Computed values

Task: estimate the DFT-r2SCAN result for Zn2Sn2SiO8 (space group C2/m).
Answer: Zn-site bond length averaged over the 6 nearest neighbours 2.285 Å

Q: What does DFT-r2SCAN give for ZnSnAsP (space group No. 24) (uniaxial strain ε = +1.2% along [100])?
A: The hole effective mass (harmonic mean over directions) is 0.127 mₑ, the E$_{strain}$ is 0.706 meV per atom and the uniaxial tensile stress (negative in compression) is 0.836 GPa.